Relaxed structures from a DFT study of a Ga vacancy near the interface of pseudomorphic Al0.25Ga0.75N on GaN(0001)

They can include metastable forms and reference structures, such as a clean host or a free molecule. Learned potentials proposed many of the starting structures, and made any amorphous part.

A periodic cell (Al40Ga279N320, charge +1), relaxed in HSE06:
639
Lattice="12.7344 11.0283 0 -12.7344 11.0283 0 0 0 25.7721" pbc="T T T"
N -0.003 1.841 0.712
N -4.779 4.594 0.71
N -1.594 4.597 0.707
N 1.589 4.599 0.704
N 4.779 4.597 0.707
N -6.368 7.351 0.666
N -3.185 7.356 0.71
N -0.002 7.354 0.665
N 3.182 7.356 0.71
N 6.366 7.353 0.666
N -11.142 10.107 0.712
N -7.959 10.106 0.704
N -4.774 10.108 0.71
N -1.595 10.109 0.71
N 1.592 10.109 0.71
N 4.772 10.109 0.71
N 7.958 10.108 0.71
N 11.135 10.106 0.704
N -9.551 12.867 0.667
N -6.365 12.87 0.707
N -3.184 12.866 0.666
N -0.001 12.869 0.71
N 3.182 12.867 0.666
N 6.365 12.869 0.71
N 9.546 12.868 0.663
N -4.779 15.622 0.71
N -1.591 15.621 0.71
N 1.589 15.622 0.71
N 4.776 15.621 0.71
N -3.186 18.382 0.71
N -0.002 18.377 0.663
N 3.183 18.379 0.708
Ga -3.186 3.672 1.329
Ga -0.002 3.686 1.33
Ga 3.183 3.68 1.317
Ga -4.78 6.436 1.331
Ga -1.589 6.439 1.329
Ga 1.586 6.441 1.329
Ga 4.779 6.439 1.329
Ga -9.545 9.185 1.331
Ga -6.365 9.183 1.329
Ga -3.183 9.191 1.344
Ga -0.001 9.187 1.331
Ga 3.182 9.193 1.344
Ga 6.364 9.186 1.331
Ga 9.545 9.188 1.342
Ga -7.957 11.947 1.318
Ga -4.769 11.95 1.33
Ga 7.959 11.95 1.329
Ga 11.128 11.947 1.317
Ga -11.139 11.95 1.311
Ga -1.597 11.951 1.331
Ga 1.595 11.951 1.332
Ga 4.768 11.951 1.331
Ga -6.367 14.705 1.343
Ga -3.185 14.698 1.331
Ga -0.001 14.704 1.345
Ga 3.182 14.698 1.331
Ga 6.366 14.704 1.344
Ga -4.783 17.464 1.331
Ga -1.59 17.462 1.33
Ga 1.586 17.462 1.33
Ga 4.781 17.462 1.33
Ga -0.009 20.207 1.317
N -3.183 3.673 3.291
N 0.001 3.685 3.286
N 3.18 3.682 3.278
N -4.777 6.433 3.29
N -1.591 6.436 3.29
N 1.589 6.438 3.29
N 4.775 6.436 3.29
N -9.545 9.188 3.287
N -6.366 9.187 3.291
N -3.184 9.191 3.298
N -0.001 9.19 3.29
N 3.182 9.192 3.298
N 6.364 9.189 3.29
N 9.546 9.189 3.298
N -11.143 11.949 3.299
N -7.957 11.943 3.279
N -4.774 11.948 3.29
N -1.594 11.949 3.29
N 1.592 11.95 3.29
N 4.771 11.949 3.29
N 7.958 11.948 3.29
N 11.133 11.942 3.277
N -6.371 14.703 3.299
N -3.186 14.702 3.29
N -0.001 14.705 3.299
N 3.182 14.703 3.291
N 6.367 14.704 3.298
N -4.78 17.462 3.29
N -1.593 17.461 3.29
N 1.589 17.464 3.292
N 4.777 17.462 3.29
N -0.009 20.214 3.278
Ga -0.007 1.84 3.868
Ga -4.776 4.595 3.925
Ga -1.595 4.6 3.921
Ga 1.591 4.602 3.918
Ga 4.774 4.6 3.921
Ga -6.366 7.35 3.928
Ga -3.185 7.353 3.925
Ga -0.002 7.357 3.928
Ga 3.183 7.356 3.925
Ga 6.366 7.354 3.928
Ga -11.146 10.104 3.87
Ga -7.955 10.107 3.918
Ga -4.774 10.11 3.924
Ga -1.591 10.112 3.926
Ga 1.589 10.112 3.926
Ga 4.774 10.112 3.926
Ga 7.953 10.11 3.924
Ga 11.137 10.107 3.918
Ga -9.548 12.87 3.874
Ga -6.365 12.865 3.921
Ga -3.183 12.866 3.928
Ga -0.001 12.866 3.926
Ga 3.181 12.867 3.929
Ga 6.364 12.866 3.925
Ga 9.545 12.866 3.924
Ga -4.776 15.624 3.925
Ga -1.595 15.622 3.925
Ga 1.591 15.623 3.926
Ga 4.774 15.622 3.925
Ga -3.187 18.377 3.924
Ga -0.004 18.377 3.925
Ga 3.185 18.376 3.922
N -0.211 1.959 5.803
N -11.146 9.867 5.806
N -9.342 12.99 5.808
N -4.776 4.594 5.884
N -1.599 4.606 5.883
N 1.591 4.608 5.884
N 4.78 4.607 5.884
N -6.366 7.349 5.886
N -3.187 7.355 5.883
N -0.003 7.357 5.886
N 3.183 7.357 5.884
N 6.368 7.356 5.885
N -7.95 10.104 5.884
N -4.774 10.11 5.884
N -1.592 10.111 5.884
N 1.59 10.112 5.884
N 4.774 10.112 5.884
N 7.954 10.11 5.884
N 11.131 10.103 5.884
N -6.357 12.866 5.884
N -3.181 12.866 5.885
N 0 12.867 5.884
N 3.181 12.867 5.886
N 6.362 12.866 5.883
N 9.538 12.866 5.885
N -4.777 15.622 5.885
N -1.595 15.619 5.883
N 1.591 15.623 5.885
N 4.775 15.619 5.883
N -3.188 18.376 5.884
N -0.008 18.368 5.885
N 3.188 18.37 5.884
Ga -3.188 3.678 6.522
Ga 0.004 3.735 6.545
Ga 3.179 3.737 6.546
Ga -4.773 6.431 6.522
Ga -1.597 6.448 6.523
Ga 4.777 6.449 6.523
Ga 1.591 6.454 6.524
Ga -9.5 9.165 6.547
Ga -6.352 9.181 6.524
Ga -3.181 9.192 6.522
Ga -0.001 9.197 6.522
Ga 3.182 9.197 6.522
Ga 6.362 9.193 6.522
Ga 9.532 9.18 6.523
Ga -7.912 11.914 6.547
Ga -4.762 11.944 6.523
Ga -1.589 11.948 6.522
Ga 1.59 11.949 6.522
Ga 4.771 11.948 6.522
Ga 7.943 11.944 6.523
Ga 11.094 11.913 6.545
Ga -6.365 14.707 6.522
Ga -3.186 14.702 6.522
Ga -0.001 14.703 6.521
Ga 3.182 14.703 6.521
Ga 6.367 14.702 6.521
Ga -1.604 17.448 6.523
Ga 4.784 17.449 6.523
Ga -4.78 17.459 6.522
Ga 1.591 17.456 6.522
Ga -0.055 20.191 6.546
N -3.183 3.676 8.478
N -0.001 3.687 8.486
N 3.183 3.688 8.485
N -4.775 6.433 8.477
N -1.593 6.437 8.477
N 1.591 6.435 8.479
N 4.774 6.438 8.478
N -9.542 9.184 8.487
N -6.367 9.19 8.479
N -3.184 9.191 8.479
N -0.001 9.192 8.477
N 3.182 9.192 8.48
N 6.365 9.192 8.477
N 9.549 9.19 8.481
N -7.95 11.942 8.485
N -4.773 11.946 8.477
N -1.591 11.948 8.477
N 1.59 11.948 8.477
N 4.773 11.948 8.477
N 7.954 11.946 8.477
N 11.133 11.942 8.484
N -6.369 14.704 8.48
N -3.186 14.703 8.477
N -0.002 14.705 8.479
N 3.183 14.705 8.477
N 6.367 14.703 8.479
N -4.778 17.461 8.477
N -1.597 17.458 8.477
N 1.591 17.462 8.478
N 4.778 17.458 8.477
N -0.01 20.212 8.485
N -11.142 11.946 8.735
Ga -0.053 1.867 9.131
Ga -4.778 4.597 9.117
Ga -1.604 4.608 9.123
Ga 1.592 4.607 9.134
Ga 4.784 4.609 9.123
Ga -6.365 7.349 9.117
Ga -3.186 7.354 9.118
Ga -0.002 7.358 9.117
Ga 3.183 7.356 9.119
Ga 6.367 7.356 9.116
Ga -11.145 10.048 9.133
Ga -7.95 10.104 9.134
Ga -4.774 10.109 9.119
Ga -1.591 10.112 9.117
Ga 1.59 10.112 9.117
Ga 4.774 10.112 9.117
Ga 7.953 10.109 9.119
Ga 11.134 10.104 9.134
Ga -9.498 12.897 9.13
Ga -6.352 12.869 9.123
Ga -3.18 12.866 9.116
Ga 0 12.865 9.117
Ga 3.181 12.866 9.114
Ga 6.362 12.865 9.118
Ga 9.534 12.87 9.12
Ga -4.773 15.625 9.117
Ga -1.595 15.619 9.118
Ga 1.592 15.62 9.117
Ga 4.774 15.619 9.118
Ga -3.188 18.376 9.119
Ga -0.006 18.364 9.12
Ga 3.188 18.362 9.123
N -0.008 1.84 11.082
N -4.774 4.596 11.072
N -1.596 4.598 11.075
N 1.593 4.598 11.081
N 4.773 4.599 11.075
N -6.368 7.352 11.068
N -3.185 7.35 11.073
N -0.001 7.353 11.068
N 3.183 7.35 11.074
N 6.366 7.353 11.068
N -11.146 10.101 11.084
N -7.957 10.11 11.081
N -4.779 10.111 11.074
N -1.591 10.111 11.072
N 1.588 10.111 11.072
N 4.777 10.111 11.072
N 7.955 10.111 11.074
N 11.143 10.11 11.081
N -9.544 12.871 11.078
N -6.366 12.864 11.075
N -3.184 12.866 11.068
N -0.001 12.864 11.072
N 3.182 12.867 11.067
N 6.366 12.863 11.073
N 9.548 12.866 11.069
N -4.774 15.625 11.072
N -1.596 15.624 11.073
N 1.593 15.625 11.072
N 4.772 15.624 11.073
N -3.185 18.377 11.074
N -0.002 18.378 11.069
N 3.184 18.375 11.075
Ga -3.187 3.675 11.716
Ga -0.003 3.684 11.712
Ga 3.185 3.682 11.724
Ga -4.777 6.434 11.714
Ga -1.592 6.438 11.716
Ga 1.589 6.441 11.718
Ga 4.777 6.438 11.716
Ga -9.546 9.183 11.713
Ga -6.363 9.185 11.718
Ga -3.183 9.191 11.703
Ga -0.001 9.19 11.714
Ga 3.182 9.193 11.702
Ga 6.364 9.189 11.714
Ga 9.545 9.188 11.707
Ga -11.141 11.948 11.714
Ga -7.953 11.946 11.724
Ga -4.771 11.948 11.716
Ga -1.593 11.949 11.713
Ga 1.593 11.949 11.713
Ga 4.771 11.949 11.713
Ga 7.956 11.948 11.716
Ga 11.131 11.946 11.723
Ga -6.366 14.706 11.705
Ga -3.185 14.701 11.714
Ga -0.001 14.703 11.702
Ga 3.182 14.701 11.713
Ga 6.366 14.704 11.702
Ga -4.779 17.462 11.714
Ga -1.593 17.459 11.716
Ga 1.589 17.459 11.716
Ga 4.779 17.459 11.716
Ga -0.007 20.209 11.724
N -3.185 9.191 13.649
N 3.183 9.191 13.648
N -6.368 14.704 13.65
N -0.001 14.705 13.648
N 6.366 14.704 13.648
N -3.185 3.641 13.673
N 3.183 3.643 13.677
N -0.001 3.677 13.653
N -4.806 6.451 13.672
N -1.563 6.451 13.673
N 1.561 6.452 13.674
N 4.804 6.451 13.673
N -9.551 9.19 13.654
N -6.368 9.155 13.675
N -0.001 9.156 13.672
N 6.366 9.156 13.672
N 9.549 9.19 13.651
N -11.113 11.965 13.67
N -7.989 11.964 13.677
N -4.746 11.965 13.673
N -1.623 11.965 13.672
N 1.621 11.965 13.672
N 4.744 11.965 13.672
N 7.988 11.965 13.673
N 11.111 11.964 13.677
N -3.185 14.67 13.672
N 3.183 14.67 13.672
N -4.807 17.479 13.672
N -1.563 17.479 13.673
N 1.561 17.479 13.673
N 4.805 17.479 13.673
N -0.002 20.183 13.677
Ga -0.001 1.84 14.294
Ga -4.779 4.595 14.292
Ga -1.593 4.596 14.294
Ga 1.589 4.597 14.296
Ga 4.778 4.596 14.294
Al -6.368 7.351 14.278
Ga -3.185 7.355 14.292
Al -0.002 7.354 14.278
Ga 3.183 7.356 14.292
Al 6.366 7.353 14.277
Ga -11.142 10.108 14.294
Ga -7.96 10.107 14.296
Ga -4.774 10.108 14.293
Ga -1.594 10.109 14.291
Ga 1.592 10.109 14.29
Ga 4.772 10.109 14.291
Ga 7.958 10.108 14.293
Ga 11.138 10.107 14.296
Al -9.552 12.867 14.28
Ga -6.366 12.869 14.294
Al -3.184 12.866 14.277
Ga -0.001 12.868 14.29
Al 3.182 12.866 14.276
Ga 6.365 12.868 14.291
Al 9.548 12.867 14.28
Ga -4.777 15.623 14.292
Ga -1.591 15.621 14.291
Ga 1.589 15.621 14.291
Ga 4.776 15.621 14.291
Ga -3.185 18.381 14.293
Al -0.001 18.378 14.28
Ga 3.183 18.38 14.294
N -0.001 1.873 16.247
N -4.807 4.578 16.246
N -1.563 4.578 16.247
N 1.56 4.578 16.248
N 4.805 4.578 16.247
N -6.368 7.352 16.171
N -3.185 7.387 16.246
N -0.001 7.353 16.171
N 3.182 7.388 16.246
N 6.366 7.352 16.171
N -11.113 10.092 16.247
N -7.99 10.092 16.248
N -4.746 10.092 16.247
N -1.623 10.092 16.245
N 1.621 10.092 16.245
N 4.744 10.092 16.245
N 7.988 10.092 16.247
N 11.111 10.092 16.248
N -9.552 12.866 16.172
N -6.368 12.902 16.247
N -3.185 12.866 16.171
N -0.001 12.901 16.245
N 3.182 12.866 16.17
N 6.366 12.901 16.246
N 9.549 12.867 16.172
N -4.807 15.606 16.246
N -1.563 15.606 16.246
N 1.56 15.606 16.246
N 4.805 15.606 16.246
N -3.185 18.415 16.247
N -0.001 18.38 16.172
N 3.182 18.415 16.247
Al -0.001 3.677 16.848
Al -9.552 9.19 16.848
Al -3.184 9.191 16.846
Ga -0.001 9.183 16.85
Al 3.182 9.191 16.846
Al 9.549 9.19 16.847
Ga -1.6 11.952 16.85
Ga 1.598 11.952 16.849
Ga 4.767 11.952 16.85
Al -6.368 14.705 16.847
Al -0.001 14.704 16.846
Ga 3.182 14.696 16.85
Al 6.366 14.704 16.846
Ga -3.185 3.668 16.851
Ga 3.183 3.668 16.852
Ga -4.783 6.437 16.85
Ga -1.586 6.438 16.851
Ga 1.583 6.439 16.851
Ga 4.782 6.438 16.851
Ga -6.367 9.181 16.851
Ga 6.365 9.182 16.85
Ga -11.136 11.952 16.853
Ga -7.967 11.952 16.852
Ga -4.768 11.952 16.851
Ga 7.964 11.952 16.851
Ga 11.134 11.952 16.852
Ga -3.185 14.696 16.85
Ga -4.784 17.466 16.851
Ga -1.586 17.465 16.851
Ga 1.583 17.465 16.851
Ga 4.782 17.465 16.851
Ga -0.001 20.209 16.852
N -0.001 3.676 18.739
N -9.552 9.19 18.739
N -3.185 9.191 18.738
N 3.182 9.191 18.737
N 9.549 9.19 18.738
N -6.368 14.705 18.738
N -0.001 14.704 18.737
N 6.366 14.705 18.737
N -3.185 3.639 18.807
N 3.182 3.639 18.807
N -4.809 6.452 18.806
N -1.561 6.452 18.807
N 1.558 6.452 18.807
N 4.807 6.452 18.807
N -6.368 9.153 18.807
N -0.001 9.153 18.806
N 6.366 9.153 18.806
N -11.111 11.966 18.808
N -7.993 11.966 18.808
N -4.744 11.966 18.807
N -1.625 11.966 18.806
N 1.623 11.966 18.806
N 4.742 11.966 18.806
N 7.99 11.966 18.806
N 11.109 11.966 18.807
N -3.185 14.667 18.806
N 3.182 14.667 18.806
N -4.809 17.48 18.806
N -1.561 17.48 18.807
N 1.558 17.48 18.807
N 4.807 17.48 18.807
N -0.001 20.181 18.808
Ga -0.001 1.846 19.411
Ga -4.784 4.592 19.41
Ga -1.587 4.592 19.41
Ga 1.584 4.592 19.41
Ga 4.781 4.592 19.41
Al -6.368 7.352 19.409
Ga -3.185 7.361 19.41
Al -0.001 7.353 19.409
Ga 3.183 7.361 19.41
Al 6.366 7.353 19.409
Ga -11.137 10.105 19.411
Ga -7.967 10.105 19.41
Ga -4.769 10.106 19.41
Ga -1.599 10.106 19.41
Ga 1.597 10.106 19.41
Ga 4.767 10.106 19.41
Ga 7.964 10.106 19.41
Ga 11.134 10.105 19.41
Al -9.552 12.867 19.41
Ga -6.368 12.874 19.41
Al -3.184 12.867 19.409
Ga -0.001 12.874 19.41
Al 3.182 12.866 19.409
Ga 6.365 12.874 19.41
Al 9.549 12.867 19.409
Ga -4.783 15.62 19.41
Ga -1.586 15.619 19.41
Ga 1.584 15.619 19.41
Ga 4.781 15.619 19.41
Ga -3.185 18.388 19.41
Al -0.001 18.38 19.409
Ga 3.183 18.388 19.41
N -6.368 7.352 21.299
N -0.001 7.353 21.298
N 6.366 7.353 21.299
N -9.552 12.866 21.3
N -3.184 12.867 21.299
N 3.182 12.866 21.298
N 9.549 12.866 21.299
N -0.001 18.38 21.299
N -0.001 1.875 21.369
N -4.809 4.577 21.368
N -1.561 4.577 21.368
N 1.558 4.577 21.369
N 4.807 4.577 21.368
N -3.185 7.39 21.368
N 3.182 7.39 21.367
N -11.112 10.091 21.369
N -7.992 10.091 21.369
N -4.744 10.091 21.368
N -1.625 10.091 21.368
N 1.623 10.091 21.368
N 4.742 10.091 21.368
N 7.989 10.091 21.367
N 11.109 10.091 21.369
N -6.368 12.904 21.368
N -0.001 12.904 21.368
N 6.366 12.904 21.368
N -4.808 15.605 21.368
N -1.561 15.605 21.368
N 1.558 15.604 21.368
N 4.806 15.605 21.368
N -3.185 18.417 21.368
N 3.182 18.417 21.368
Ga -3.186 3.668 21.968
Al -0.002 3.677 21.97
Ga 3.183 3.668 21.969
Ga -4.784 6.438 21.97
Ga -1.586 6.439 21.969
Ga 1.583 6.44 21.968
Ga 4.782 6.439 21.969
Al -9.552 9.19 21.97
Ga -6.367 9.181 21.968
Al -3.184 9.191 21.971
Ga -0.001 9.183 21.97
Al 3.182 9.191 21.971
Ga 6.365 9.182 21.97
Al 9.548 9.19 21.97
Ga -11.136 11.952 21.969
Ga -7.967 11.952 21.969
Ga -4.768 11.952 21.969
Ga -1.6 11.952 21.97
Ga 1.598 11.952 21.97
Ga 4.766 11.952 21.97
Ga 7.964 11.952 21.969
Ga 11.133 11.952 21.969
Al -6.368 14.705 21.97
Ga -3.185 14.696 21.97
Al -0.001 14.704 21.971
Ga 3.182 14.695 21.97
Al 6.366 14.704 21.971
Ga -4.784 17.466 21.97
Ga -1.586 17.465 21.969
Ga 1.583 17.465 21.969
Ga 4.782 17.465 21.969
Ga -0.002 20.209 21.969
N -3.186 3.637 23.926
N 3.183 3.637 23.928
N -0.002 3.677 23.865
N -4.81 6.453 23.928
N -1.559 6.455 23.927
N 1.556 6.455 23.926
N 4.808 6.454 23.927
N -6.367 9.15 23.926
N -9.552 9.189 23.866
N -3.184 9.191 23.865
N -0.001 9.152 23.927
N 3.182 9.191 23.865
N 6.365 9.151 23.927
N 9.547 9.189 23.864
N -11.11 11.967 23.93
N -7.994 11.968 23.928
N -4.741 11.967 23.927
N -1.627 11.968 23.927
N 1.625 11.968 23.927
N 4.739 11.968 23.927
N 7.991 11.967 23.927
N 11.106 11.968 23.928
N -6.368 14.705 23.864
N -3.185 14.665 23.928
N -0.001 14.704 23.865
N 3.182 14.665 23.928
N 6.366 14.704 23.865
N -4.811 17.481 23.928
N -1.56 17.481 23.927
N 1.556 17.48 23.927
N 4.809 17.481 23.927
N -0.001 20.178 23.928
Ga -0.003 1.844 24.523
Ga -4.782 4.593 24.527
Ga -1.591 4.595 24.524
Ga 1.586 4.596 24.521
Ga 4.781 4.595 24.524
Al -6.368 7.351 24.536
Ga -3.185 7.358 24.527
Al -0.002 7.354 24.536
Ga 3.183 7.359 24.526
Al 6.366 7.353 24.536
Ga -11.14 10.105 24.523
Ga -7.962 10.105 24.521
Ga -4.771 10.107 24.526
Ga -1.597 10.108 24.527
Ga 1.595 10.108 24.527
Ga 4.769 10.108 24.527
Ga 7.961 10.107 24.526
Ga 11.134 10.105 24.521
Al -9.551 12.867 24.533
Ga -6.366 12.872 24.524
Al -3.184 12.866 24.537
Ga -0.001 12.871 24.528
Al 3.182 12.866 24.537
Ga 6.365 12.871 24.527
Al 9.547 12.868 24.534
Ga -4.78 15.621 24.527
Ga -1.589 15.62 24.527
Ga 1.586 15.62 24.527
Ga 4.778 15.62 24.527
Ga -3.186 18.385 24.526
Al -0.002 18.377 24.534
Ga 3.183 18.382 24.524
